compound & symmetry & system & method & remark & result \\
\hline
Nb1 Se6 Te2 W3 & P-6m2 & +0.8% axial strain in the [1-100] direction & HSE06+D3(BJ) & - & density of states within about 0.4 eV of the Fermi level 0.203 states/eV per atom \\
Fe1 Ta1 Ti2 & P4/mmm & - & LAK & doubtful: it includes the strain energy of another functional's geometry & formation energy 0.1 eV/atom \\
Nb7 Pb1 & I4/mmm & - & MACE-MPA-0 (machine-learned potential) & - & volume 19 Å³/atom \\
Cd1 Ge1 Mg1 & F-43m & +1.5% axial strain in the [111] direction & PBEsol & - & energy relative to the unstrained cell 0.667 meV/atom; uniaxial stress, positive in tension 0.823 GPa \\